Simulation summary

When a neutral Zr interstitial in Sc4ZrO [P-1] (36-atom cell, from the pure elements) is calculated with LDA (remark: doubtful: it includes the strain energy of another functional's geometry), the formation energy E_f is 1.22 eV.
We ran r2SCAN on zinc at the gallium position (ZnGa) (site 3 of 5) in InGa₅AlP₇ (indium gallium aluminum phosphide) [Imm2] (1 in 10) and found that its cell length a is 3.884 Å, its unit cell dimension b is 3.886 Å, its c-axis length is 38.92 Å, its average bond length at the dopant site (4 nearest neighbors) is 2.356 Å and its ΔV_atom/V_atom is -0.252 %.
When a neutral phosphorus-on-arsenic antisite defect (PAs) (site 2 of 3) in Nb₅Ta₃As₃P₅ [Cm] (32-atom cell, from the pure elements) is calculated with PBEsol, the formation energy E_f is -0.68 eV.
We ran PBEsol on a neutral tin-on-cadmium antisite defect (SnCd) (site 2 of 2) in Cd₃SnS₄ (cadmium tin sulfide) [P4/mmm] (32-atom cell, from the pure elements) and found that its formation energy E_f is 0.32 eV.
When Ta5Nb2Ni6 [R-3m] is calculated with HSE06, the electronic DOS in a window of about ±0.4 eV centered on the Fermi energy is 0.715 states/eV per atom.
We ran r2SCAN on the (101) face of AgAlSe₂ (silver aluminum selenide) [P4₂/m] (8.6 Å film) and found that its conduction band minimum below the vacuum level is 3.32 eV.
When a 2D slab of Sb₃AsSe₆ [P2₁/m] (1 layer) is calculated with HISS, the electron band mass is 0.51 m0.
We ran r²SCAN+rVV10 on the neutral sulfur vacancy (VS) (next to 4 Cd) in Cd₃MgS₂Se₂ [Amm2] (32-atom cell, from the pure elements) and found that its formation energy E_f is 3.00 eV.
When aluminum at the lead position (AlPb) (site 4 of 4) in Pb₇STe₆ [P-1] (1 in 14) is calculated with rMS-RPBEl, the calculated maximum gap around the Fermi energy is 0.615 eV and the calculated occupied-unoccupied gap is 0.000 eV.
We ran PBEsol on the neutral nickel vacancy (VNi) in Sc-Ir-Ni compound Sc₂IrNi₃ [R-3m] (24-atom cell) and found that its electronic DOS in a window of about ±0.4 eV centered on the Fermi energy is 0.905 states/eV per atom.
We ran r²SCAN+D3(BJ)-ATM on a neutral interstitial lithium atom (Liᵢ) in BSeS [P-1] (36-atom cell) and found that its total magnetic moment per cell is 1 μ_B and its maximum local spin moment is 0.206 μ_B.
When lutetium at the scandium position (LuSc) in ScZrSnC (scandium zirconium tin carbide) [P-3m1] (1 in 8) is calculated with r²SCAN+SOC, the electronic DOS in a window of about ±0.4 eV centered on the Fermi energy is 0.368 states/eV per atom.
When the (001) face of Ca-Ni compound Ca₂Ni [Cmcm] (7.9 Å film) is calculated with LDA, the work function φ is 2.51 eV.
We ran LDA on Zn₂Cd₃S₃Se₂ [Imm2] and found that its calculated VBM–CBM gap is 0.65 eV.
We ran r2SCAN on SrZnOTe [Cmc21] and found that its directional harmonic mean hole mass ⟨1/m_h*⟩⁻¹ is 0.388 m0.
We ran PET-MAD-S 1.6+D3(BJ) (machine-learned potential) on a neutral Se vacancy (next to 1 Cd and 3 Hg) in Cd6HgS5Se2 [R3m] (42-atom cell, from the pure elements) and found that its formation energy E_f is 1.54 eV.
When the (110) face of Mo-Ru compound MoRu₂ [C2/m] (5.2 Å film) is calculated with PBEsol, the surface formation energy is 3.37 J/m2.
When HfMoO4 [Cmmm] is calculated with PBEsol, the electronic DOS in a window of about ±0.4 eV centered on the Fermi energy is 0.366 states/eV per atom, the spin polarisation near the Fermi level is 92.12 % and the maximum local spin moment is 1.252 μ_B.
When the Pb₃MgS₃Se (010) surface [Cm] (10.2 Å film) is calculated with HSE06, the conduction band minimum below the vacuum level is 3.72 eV.
We ran r2SCAN on Sb substituting for Nb in Ta6Nb2CN3 [P2/m] (1 in 4) and found that its electronic DOS in a window of about ±0.4 eV centered on the Fermi energy is 0.442 states/eV per atom.
We ran r²SCAN+D3(BJ) on a 2D slab of Sn₂TiS₂Se₄ [C2/m] (1 layer) and found that its ionization potential is 5.99 eV.
When the (101) face of Co-Ni-Ga compound CoNi₂Ga₃ [P4/mmm] (10.7 Å film) is calculated with r²SCAN+rVV10 (remark: doubtful: it includes the strain energy of another functional's geometry), the surface formation energy is 2.13 J/m2.
We ran r2SCAN on Au4In2SnSb [Pmm2] and found that its enthalpy of formation is -0.14 eV atom⁻¹.
When the SrHN (001) surface [Cmcm] (10.8 Å film) is calculated with optB88-vdW (remark: doubtful: it includes the strain energy of another functional's geometry), the surface formation energy is 0.47 J/m2.
When Sb substituting for P in Cu3PSe4 [I-42m] (1 in 5) is calculated with r2SCAN, the cell length a is 5.524 Å, the c-axis length is 10.94 Å, the average bond length at the dopant site (4 nearest neighbors) is 2.567 Å and the ΔV_atom/V_atom is 2.108 %.
When Al substituting for Ge in SnGe4SiN8 [I-4] (1 in 8) is calculated with r2SCAN, the substitution energy is -1.47 eV.
We ran optPBE-vdW on a neutral Bi-on-Ag antisite in Pd5Ag2Bi [C2/m] (32-atom cell, from the pure elements) (remark: doubtful: it includes the strain energy of another functional's geometry) and found that its formation energy E_f is 0.04 eV.
When the Mg-Pd-Au compound Mg₄Pd₃Au [R-3m] is calculated with LDA, the electronic DOS in a window of about ±0.2 eV centered on the Fermi energy is 0.335 states/eV per atom.
When a neutral vanadium-on-manganese antisite defect in Al₂Ir₂Mn₂VTa [P-4m2] (32-atom cell, from the pure elements) is calculated with PET-OMat-S (machine-learned potential), the formation energy E_f is 0.65 eV.
When the (010) surface of Rb3LaCl6 [C2/m] (16.0 Å film) is calculated with r²SCAN+D3(BJ)-ATM+SOC (remark: doubtful: it includes the strain energy of another functional's geometry), the surface formation energy is 0.16 J/m2.
We ran r²SCAN+SOC on a neutral thallium interstitial (Tlᵢ) in Li₂ThTl₂S₄ (lithium thorium thallium sulfide) [C2/m] (36-atom cell, from the pure elements) (remark: doubtful: it includes the strain energy of another functional's geometry) and found that its formation energy E_f is 1.44 eV.
We ran r²SCAN50 on a neutral P-on-As antisite (site 2 of 3) in In4Al2P3As3 [R3] (24-atom cell) and found that its calculated maximum gap around the Fermi energy is 3.707 eV and its calculated occupied-unoccupied gap is 3.707 eV.